Computed values

indium zinc oxide (amorphous, 2 In per 1 Zn), In atom (with a share of the trapped electrons; neighbours O at 2.09, 2.14, 2.17 and 2.31 Å; nearest metal In at 2.83 Å; 2.7 Å from the defect) at interstitial H (charge -1; as a hydroxyl; nearest metals Zn at 2.4 Å, In at 2.6 Å, In at 2.7 Å, Zn at 2.8 Å and In at 2.9 Å) by HSE06 on r²SCAN geometries (remark: such values missed their lab check, which had only other elements; a learned potential made the glass; it may ionize in a larger cell; metals trap two of the electrons, and in HSE06 such forms are almost never as stable as charge +1; includes a lasting rearrangement of the glass) → indium-115 quadrupolar coupling C_Q -131 MHz, asymmetry ηQ of the quadrupole coupling tensor 0.81
monoclinic hafnium oxide, S substituting for O paired with C substituting for O, charge +2, on the O site with 3 Hf at 2.04 to 2.14 Å, atom: Hf with 5 O at 2.06 to 2.36 Å, 1 C at 2.16 Å and 1 S at 2.41 Å, 2.2 Å from the defect by HSE06 ΔSCF on r²SCAN geometries (remark: such values missed their lab check, which had only other elements; the frozen core may make Hf's shifts 10 to 20% too large) → Hf 4f core-level shift (CLS) referenced to the ideal bulk crystal -0.45 eV
alpha-Al2O3 (R-3c), Ga on Al's site next to interstitial H, net spin 0 μB at charge +1 and 1 μB at charge 0, in a metastable form at charge 0 by HISS (remark: one charge is never the lowest (negative U); from an extrapolated curve; such values missed their lab check) → reorganisation energy λ for q = 0, starting at the q = +1 equilibrium geometry 2.00 eV, mean number of phonons emitted (Huang–Rhys factor) on relaxing in charge state 0 from the charge +1 geometry 35
α-cristobalite SiO2(101) slab bearing 4.9 single silanols (≡Si-OH) per square nanometer of surface, loss peak (mostly the antisymmetric Si-O stretch of O bonded to two Si) in the infrared difference spectrum (after less before, reacting groups only, field normal to the surface, 20 cm-1 line width) of the step O-SiMe3* + ZrCp(NMe2)3 → O-Zr(C5H5)(NMe2)2* + SiMe3(NMe2) (earlier: SiMe3(NMe2) binds at O-H and loses NMe2 as HNMe2), 1.6 nm² cell by r²SCAN+rVV10 (remark: not checked against measurements; the product may have lower forms) → IR intensity loss per cell (equivalent single line of the same peak height) 300 km/mol
molybdenum (Mo) (Im-3m), (100) cleavage with P replacing Mo atoms at the fracture plane, 2.52 P per nm² or 1 per 4 primitive cells of the plane, neutral cell, cut between atomic planes 1.58 Å apart by PBEsol on rescaled r²SCAN geometries (remark: not checked against measurements; may be of another magnetic state) → change in work of separation per P solute atom vs. the undoped crystal, without surface relaxation -1.97 eV, peak cohesive stress in unrelaxed cleavage, approximated by the stress at r2SCAN's peak-stress opening 39.7 GPa, relative shift of the maximum traction from the pure-crystal value, estimated at the opening of maximum traction in r2SCAN -6.0 %
gallium zinc oxide (amorphous, 1 Ga per 5 Zn), O atom (bonded to 5 Zn at 1.92 to 2.47 Å), defect-free, quenched sample 6 by r2SCAN meta-GGA (remark: such values missed their lab check; a learned potential made the glass; the sign means little, as η is near 1) → ¹⁷O quadrupole coupling constant (C_Q) 3.64 MHz, asymmetry ηQ of the quadrupole coupling tensor 0.92
Tm-doped polar orthorhombic Hf0.5Zr0.5O2 (Pca2₁) with Tm on 6.25% of cation sites and charge-compensating vacancies on 1.56% of O sites, stress-free, one quasi-random Hf15Zr15Tm2O63 cell, uniform polarization reversal through the tetragonal structure by r2SCAN meta-GGA (remark: the same calculation in r2SCAN+rVV10 missed its lab check; real films switch at far lower fields) → forward-switching intrinsic Ec, from the steepest gradient of the energy–polarization path 11.1 MV/cm, intrinsic coercive field for backward switching, from the steepest slope of the energy path 8.9 MV/cm
monoclinic ZrO2 (P21/c), Ge on Zr's site next to interstitial O, charge +1, spin 1/2, about C1 symmetry, nucleus: Ge with 6 O at 1.84 to 1.97 Å, part of the defect, 2.69 Å from the atom with the most spin by PBEsol on HSE06 geometries → CQ(⁷³Ge) -11.2 MHz, atomic spin population (Voronoi partitioning) -0.004 electrons
the gas-phase protolysis Mo(N(CH3)2)4 + (CH3)3CNH2 → Mo((CH3)3CNH)(N(CH3)2)3 + HN(CH3)2 by ωB97M-V//ωB97X-D3(BJ) (remark: this method missed its lab check on transition metals' reaction enthalpies) → 298 K reaction enthalpy 3.2 kJ mol⁻¹, Gibbs free energy of reaction at 100 °C and 1 bar 2.1 kJ mol⁻¹, Gibbs free energy of reaction at 200 °C and 1 bar 2.1 kJ mol⁻¹, Gibbs free energy of reaction at 300 °C and 1 bar 2.1 kJ mol⁻¹, Gibbs free energy of reaction at 400 °C and 1 bar 2.3 kJ mol⁻¹
process HCl + Sn(OH)3(NHSnF3) → SnF3Cl + Sn(OH)3(NH2) in the aqueous phase, undissociated molecules at 1 mol/L in pure water, no explicit solvent by LC-ωPBE-D3(BJ)/SMD//B3LYP-D4 (remark: checked against only a few measurements) → ΔG at 25 °C -41.3 kJ mol⁻¹
gallium zinc oxide (amorphous, 2 Ga per 1 Zn), Zn atom (bonded to 4 O; 3.16 Å from the defect) at an O vacancy (charge +2; the missing O was bonded to 2 Ga and 1 Zn; nearest metals Ga at 1.9 Å, Ga at 2.0 Å, Zn at 2.0 Å, Zn at 3.2 Å and Ga at 3.3 Å) by HSE06 on r²SCAN geometries (remark: such values missed their lab check; a learned potential made the glass; includes a lasting rearrangement of the glass) → C_Q(⁶⁷Zn) -29.4 MHz
reaction HI* → H* + I* on Al-terminated θ-CuAl2(001) precovered with 6.8 I per nm², 1.46 nm² cell by rev-vdW-DF2 (remark: not checked against measurements; the surface itself rearranges) → ΔEr (each adsorbed species calculated separately) -0.22 eV
MoO2Cl2(a) → MoO2Cl(a) + Cl(a) on Si-terminated t-MoSi2(112) predosed to a coverage of 5.6 I atoms/nm², 1.24 nm² cell by harmonic transition-state theory on optB88-vdW//rev-vdW-DF2 (remark: the same calculation in rev-vdW-DF2 missed its lab check on clean surfaces' barriers; the surface itself rearranges; the layer rearranges into a higher form than its reference, and a lower one may exist; the search may have missed a lower arrangement of the layer; only an estimate, as no saddle converged; may be too fast, as any rise to the separated fragments isn't counted; further bonds break past the saddle) → log₁₀ of the forward rate constant kf (s⁻¹) at 200 °C 7.9, log₁₀ of the forward rate constant kf (s⁻¹) at 300 °C 8.8, log₁₀ of the forward rate constant kf (s⁻¹) at 400 °C 9.4, log10 of the probability of reaction per impinging gas molecule at 300 °C, provided the layer does not block it 0.0
TiSi (Pnma), interstitial He, most stable site, He next to 4 Ti and 2 Si, He taken from He gas by r2SCAN meta-GGA (remark: not checked against measurements) → solution energy E_sol excluding zero-point energy 3.90 eV, E_sol (with ZPE) 3.99 eV
Ge dangling bond (backed by two Ge and one Si) with N in place of the Ge near the interface of SiO2 on relaxed Si0.25Ge0.75(001), 0.5 Å into the Si0.25Ge0.75 from interface 2 by HSE06 hybrid DFT (remark: one site in one model; one charge is only metastable; this method missed its lab check) → 0/-1 CTL relative to the Si0.25Ge0.75 VBM 0.96 eV, -1/-2 CTL relative to the Si0.25Ge0.75 VBM 1.09 eV
Si solute at the Σ13 (510)/[001] symmetrical tilt grain boundary of bcc W, most stable interstitial site, one solute atom per 0.77 nm² by r2SCAN meta-GGA (remark: this method missed its lab check) → solute segregation energy, referenced to a substitutional site in bulk W (negative values favour segregation) -2.09 eV